DFT results

formula & space group & case & theory & remark & result \\
\hline
aqueous-phase reaction of [Pd(C$_{2}$H$_{3}$O$_{2}$)(H$_{2}$O)$_{3}$]⁺ with C$_{2}$H$_{3}$O$_{2}$⁻ giving [Pd(C$_{2}$H$_{3}$O$_{2}$)$_{2}$(H$_{2}$O)$_{2}$] + H$_{2}$O & - & ligand, in any protonation state: acetate & LC-ωPBE-D3(BJ)/SMD//B3LYP-D4 with no outer waters & the same calculation in ωB97M-V/SMD missed its lab check; the method's mean absolute error on like measurements is 10.4 log units & log10 of the complex formation constant at 25 °C 10.5 \\
layered hexagonal (held flat) ZnO with Li on 25% of the cation sites and In on 25% of the cation sites & - & stress-free, one quasi-random Zn24Li12In12O48 cell & DFT (PBEsol) & not checked against measurements & energy above the wurtzite phase 45.4 meV per formula unit \\
dissociation of adsorbed HCOOH into adsorbed COOH and H on CO-precovered Ir(111) (3.9 CO per nm²) & - & 1.03 nm² surface supercell & harmonic transition-state theory on RPBE//rev-vdW-DF2 & the reactant is unbound in this method, so this means little & log10 k$_{fwd}$ (s⁻¹) at 200 °C 3.8; log10 k$_{fwd}$ (s⁻¹) at 300 °C 5.4; log10 k$_{fwd}$ (s⁻¹) at 400 °C 6.5 \\
Al(CH3CH(CH2)CH3)3 adsorbed on Al-terminated RuAl(100) precovered with 1.9 CH3CH(CH2)CH3 per nm² & - & 1.61 nm² cell & rev-vdW-DF2 & - & shortest bond from adsorbate Al to surface Al 2.61 angstrom; d(Al_ads–Ru_surf), shortest 2.71 angstrom; d(C_ads–Al_surf), shortest 2.19 angstrom; longest Al-C bond length in the adsorbate 2.29 angstrom; max. C-C bond length (adsorbate) 1.55 angstrom \\
rutile O$_{2}$Sn & - & point defect $\mathrm{Zn_{Sn}}$, total spin moment of 1 μB in the -1 charge state and 0 μB in the -2 charge state & r2SCAN meta-GGA & such energies were too low in their lab check & vertical emission energy for radiative electron capture at charge state -1 0.59 eV; optical ionization energy (vertical) for hole detrapping from charge -1 1.18 eV \\
cubic O$_{3}$Y$_{2}$ & No. 206 & point defect $\mathrm{Co_{Y}}$, 6-fold O-coordinated Y site, mean distance 2.28 Å, total magnetic moment 3 μB for q = -1 and 2 μB for q = -2, metastable configuration for q = -1 & r2SCAN meta-GGA & the host also self-traps holes; such energies were too low in their lab check & vertical emission energy for radiative capture of a hole by the defect in charge state -2 2.58 eV \\
SiH$_{3}$Cl* → SiH$_{3}$* + Cl* over RuSi(110) in the CsCl structure type, Ru/Si-terminated, carrying 6.2 CO/nm² & - & 0.97 nm² surface supercell & harmonic transition-state theory on rev-vdW-DF2 & this method missed its lab check on clean surfaces' barriers; it may split as it lands & log10 k$_{fwd}$ (s⁻¹) at 200 °C 3.9; log10 k$_{fwd}$ (s⁻¹) at 300 °C 5.4; log10 k$_{fwd}$ (s⁻¹) at 400 °C 6.4 \\
monoclinic GaInO$_{4}$Zn & No. 10 & ($\mathrm{N_{O}}$–$\mathrm{v_{Zn}}$) defect complex, ordered cation arrangement, on O coordinated by 3 In and 1 Zn at 2.12 Å on average, and after one-electron capture on O coordinated by 2 Ga and 2 Zn at 1.99 Å on average, magnetization 0 μB in charge state +3, 1 μB in charge state +2 & HSE06 hybrid DFT & it has rearranged away from the named sites; the same atoms are lower as another defect; such barriers missed their lab check, and real ones can be far lower & classical thermal barrier for hole capture from the 1D configuration-coordinate model, starting charge state +2 0.01 eV \\
SiO2 on 4H-SiC(11-20) & - & C atom (bonded to 4 Si at 1.84 to 1.91 Å; bonded to the added Si; 2.3 Å into the 4H-SiC from the interface) at Si on C's site (charge +4; 2.4 Å into the 4H-SiC from the interface) in a stack & HSE06 ΔSCF & atoms' shifts narrowly missed their lab check; one small model of the interface; includes a wider rearrangement of the stack; atoms move off their sites; not converged with the cell's size & E$_{B}$(C 1s) − ⟨E$_{B}$⟩(C 1s inside defect-free 4H-SiC) 1.83 eV \\
BaTiO3 & P4mm & tetragonal perovskite structure, in tension along [111], other stresses relaxed & r2SCAN meta-GGA & in r2SCAN the structure is unstable, or nearly so, even before it's strained; the structure may change to another form before the highest stress & true stress σ at a tensile strain of 15% 12.6 GPa; true stress σ at a tensile strain of 17.5% 12.4 GPa \\
the reaction MoOF4* + B* → MoOF3* + BF* on Mo(110) precovered with 23.2 B per nm² & - & 1.12 nm² cell & optB88-vdW//rev-vdW-DF2 & the same calculation in rev-vdW-DF2 missed its lab check on clean surfaces' barriers; the barrier may be too high, as the path starts above the reactants' lowest state; the barrier may be too low, as DFT didn't follow the whole path; DFT didn't follow the whole path & E$_{act}$ vs. separately adsorbed reactants 0.82 eV \\
4H-CSi & - & ($\mathrm{Si_{C}}$–$\mathrm{H_{i}}$) defect complex, lowest-energy configuration for each charge state & DD-r²SCAN & not checked against measurements & (+1/-1) thermodynamic transition level above the valence band edge 1.97 eV; pressure coefficient of the (+1/-1) charge transition level with respect to the valence band edge 8 meV/GPa; rate of change with pressure of E$_{C}$ − E$_{T}$ for the (+1/-1) level -5 meV/GPa \\
Ta2N & P-31m & In migration by the vacancy mechanism, on Ta's site, paired with a vacancy of Ta & PBEsol on r²SCAN geometries & the same calculation in r2SCAN missed its lab check & Q at fixed vacancy concentration 3.53 eV \\
clean Si$_{0.5}$Ge$_{0.5}$(001)-2×1 & - & band of the scissor of BH2 bonded to Si (one mode per cell) at the reacting site after the step BH3(g) → BH2* + H* (at the two atoms of one dimer (bare Si and bare Si)), 2.5 nm² supercell & rev-vdW-DF2 & the product may have lower forms & harmonic wavenumber 1067 1/cm \\
clean Ag(111) single-crystal surface & - & ordered monolayer of the alcohol C8H18O (R-OH → RO* + ½ H2, R = octyl), surface density 3.97 molecules per nm², 2 in each cell & rev-vdW-DF2 & - & tail gauche bond count 0 per cell; average number of bonds to the surface 3 per molecule; avg. bond length, adsorbate O to substrate Ag 2.31 angstrom \\
Pt on Si's site near the interface of pseudomorphic Si0.75Ge0.25 on Si(001) & - & distance from interface 1 into Si$_{0.75}$Ge$_{0.25}$ = 2.1 Å, 4 bonds to Si & r2SCAN meta-GGA & one site in one model; shallow levels aren't counted & stable charge state at the VBM of Si$_{0.75}$Ge$_{0.25}$ 0.00 e; q(E$_{F}$ = E$_{CBM}$), Si$_{0.75}$Ge$_{0.25}$ -1 e \\
the reaction CH2N* → CH2* + N* on Al/Cu-terminated η2-CuAl(001) (axes b < c < a) & - & - & harmonic transition-state theory on r²SCAN+rVV10//rev-vdW-DF2 & the same calculation in rev-vdW-DF2 missed its lab check on barriers; a structure isn't fully relaxed; a lower minimum than the products' lies just after the saddle & log10(k$_{rev}$/s⁻¹) at 300 °C, per site at unit coverages -1.4 \\
hydrogen interstitial close to the amorphous Al$_{2}$O$_{3}$/amorphous SiO$_{2}$ interface & - & site in a-Al$_{2}$O$_{3}$ at 2.6 Å from interface no. 1, bound to 1 O in the +1 state and to 2 Al in the -1 state & HISS & one site in one model; shallow levels aren't counted; its depth differs with its charge & stable charge state q at E$_{F}$ = E$_{V}$ (amorphous Al$_{2}$O$_{3}$) 1 e; stable charge state at the CBM of amorphous Al$_{2}$O$_{3}$ -1 e \\
aqueous conversion of [Hf(C2H3O2)2(H2O)4]²⁺ (dodecahedral, singlet, ligand bound by 4 carboxyl O) to [Hf(C2H3O2)(C2H4O2)(OH)(H2O)5]²⁺ (square antiprismatic, singlet, ligand bound by 2 carboxyl O, protonated at carboxyl O) & - & balanced by liquid water; ligand, in any protonation state: acetate & r²SCAN-D4/SMD//B3LYP-D4 with no outer waters & not checked against measurements & Gibbs energy change under standard-state conditions at 25 °C 18.1 kJ mol⁻¹ \\
amorphous Ga-Zn oxide (Ga:Zn = 5:1) & - & Ga atom (bonded to 5 O; to 4 O without the defect; 3.84 Å from the defect) at an O vacancy (charge +2; the missing O was bonded to 3 Ga; nearest metals Ga at 1.8 Å, Ga at 1.9 Å, Ga at 2.6 Å, Ga at 3.2 Å and Ga at 3.3 Å) & HSE06 on r²SCAN geometries & such values missed their lab check; a learned potential made the glass; includes a lasting rearrangement of the glass & ⁷¹Ga quadrupole coupling constant (C_Q) 29.0 MHz \\
amorphous oxide of In and Ga in the atomic ratio 1:1 & - & O atom (bonded to 3 In; 3.29 Å from the defect) at an O vacancy holding two H (charge +2; as one H on metal and a hydroxyl; the missing O was bonded to 3 In and 1 Ga; nearest metals In at 2.0 Å, In at 2.2 Å, Ga at 2.4 Å, In at 2.8 Å and In at 3.8 Å) & HSE06 on r²SCAN geometries & such values missed their lab check; a learned potential made the glass & NQCC C_Q for ¹⁷O 5.29 MHz \\
subsurface O_i in ZrSi$_{2}$(021) (Si termination) & - & axes c < a < b, the most weakly bound atom of an adsorbed layer of 9.8 O atoms/nm² (6 per cell), with the others left on the surface, most stable site 2.58 to 5.16 Å deep & rev-vdW-DF2 & - & height of O relative to the top atomic plane of the clean surface -4.64 angstrom; d$_{min}$(O–Si) 1.66 angstrom; d$_{min}$(O–Zr) 2.11 angstrom; distance between O and its nearest O neighbour in the adsorbed layer 5.12 angstrom; Bader charge of the oxygen atom -1.50 e \\
polar o-HfO$_{2}$ with 12.5% of the cations replaced by Tm and 3.12% of the O sites left vacant as compensation & - & σ = 0, Hf$_{28}$Tm$_{4}$O$_{62}$ SQS (one configuration), homogeneous P reversal through Pbcm, O anions traversing the metal planes & HSE06 on r²SCAN+rVV10 geometries & not checked against measurements & polarisation switching barrier 204.6 meV per formula unit \\
α-cristobalite SiO2(101) with 4.9 single silanols per nm² & - & band of the symmetric C-H stretch of CH3 bonded to O (3 modes per cell) at the reacting site after the step Hf-O-H* + Ti(OMe)4 → Hf-O-Ti(OMe)3* + MeOH (earlier: HfCl4 binds at O-H and loses Cl as HCl, then H2O replaces the grafted group's Cl with OH, releasing HCl (three times)), 1.6 nm² cell & r²SCAN+rVV10 & such values missed their lab check in r2SCAN+rVV10; the product may have lower forms & intensity-weighted mean harmonic frequency 2992 1/cm; anharmonic wavenumber ν̃_anh (Morse approximation) 2860 1/cm; harmonic wavenumber after deuteration (H → D) 2141 1/cm \\
cubic MgSe$_{4}$Zn$_{3}$ & No. 215 & point defect $\mathrm{Ir_{Mg}}$, ordered alloy & r2SCAN meta-GGA & the spin is unsure & no. of unpaired e⁻ (charge +3) 0.0; no. of unpaired e⁻ (charge +2) 1; no. of unpaired e⁻ (charge +1) 2; no. of unpaired e⁻ (charge 0) 3; no. of unpaired e⁻ (charge -1) 2; on-site magnetic moment of Ir in the +2 charge state, integrated over the PAW sphere 0.51 μB \\
polar Pca2₁ phase of Hf$_{0.75}$Zr$_{0.25}$O$_{2}$ with 3.12 cat.% Si & - & unstressed, a single quasi-random Hf$_{23}$Zr$_{8}$SiO$_{64}$ supercell, uniform P reversal in which polar and spacer layers trade places & DFT (PBEsol) & not checked against measurements; another path to the same state is lower & polarisation switching barrier 66.7 meV per formula unit \\
reaction AlCpCl* → Al(Cp)* + Cl* on Al-terminated Ni2Al3(10-11) & - & - & RPBE//rev-vdW-DF2 & this method puts whole depositions too far uphill & ΔE$_{r}$ (each adsorbed species calculated separately) -0.77 eV \\
solid Os2(C5H4Me)2(CO)4 & - & molecular solid, space group: P21/c, formula units per primitive cell: 2, packing: hypothetical, from the Ru analog & r²SCAN+rVV10//rev-vdW-DF2 & the same calculation in rev-vdW-DF2 missed its lab check on differences between like compounds; melting and decomposition are ignored & decimal logarithm of the saturated vapour pressure in Pa at 25 °C -9.1; decimal logarithm of the saturated vapour pressure in Pa at 175 °C -0.4; decimal logarithm of the saturated vapour pressure in Pa at 225 °C 1.3; decimal logarithm of the saturated vapour pressure in Pa at 275 °C 2.6; sublimation temperature at 1 Torr vapor pressure 528 K \\
an O vacancy with added 2 F near the interface of amorphous Al2O3 on amorphous InGaZnO4 & - & 1.6 Å into the amorphous InGaZnO4 from interface 2 & r2SCAN meta-GGA & one site in one model; includes a wider rearrangement of the stack; a lower structure may be missing; its depth differs with its charge; not checked against measurements & binding energy, positive = bound, referenced to 2 separate F interstitial atoms 6.3 Å into the amorphous InGaZnO$_{4}$, at E$_{F}$ = E$_{V}$(a-InGaZnO$_{4}$) 1.22 eV \\
ferroelectric Pca2_1 ZrO$_{2}$(001) film sandwiched between W(110) electrodes under short-circuit conditions & - & 8 cation planes thick, bcc W strained to fit the film, abrupt single-domain model, polarization counted from cubic fluorite, polarized from bottom to top, with one O moved from the film's outermost layer into the electrode at the bottom interface, one per 80 Å², neutral cell & r²SCAN+rVV10 & this method missed its lab check & E(O moved into electrode) − E(O on its original site) 2.75 eV \\
amorphous In2O3 & - & O atom (bonded to 3 In; 2.82 Å from the defect) at an O vacancy (charge 0; the missing O was bonded to 4 In; nearest metals In at 1.9 Å, In at 2.0 Å, In at 2.4 Å, In at 2.5 Å and In at 3.6 Å) & HSE06 on r²SCAN geometries & such values missed their lab check; a learned potential made the glass; it may ionize in a larger cell & NQCC C_Q for ¹⁷O 5.13 MHz \\
amorphous In-Ga-Zn oxide (In:Ga:Zn = 5:1:3) & - & O atom (bonded to 2 In and 1 Ga at 1.81 to 2.20 Å), defect-free, quenched sample 5 & r²SCAN with semicore states & such values missed their lab check; a learned potential made the glass & NQCC C_Q for ¹⁷O 5.28 MHz \\